bare Cu(111), surface Cu atom (bonded to 9 Cu, and to C of the adsorbate; 0.1 Å above the adsorbate-free surface's top heavy atom; one of 3 alike) beside the adsorbed product of the step Me* → CH2* + H* (earlier: Me is adsorbed alone), coverage 1.14 per nm² | r²SCAN on r²SCAN+rVV10 geometries (remark: the product may have lower forms) | Bader effective charge of copper in the ground state: 0.14 e | Cu Bader charge (core-hole state, incl. hole charge): 0.63 e | range of initial-state Cu 2p3/2 core-level shifts among like atoms (max − min): 0.29 eV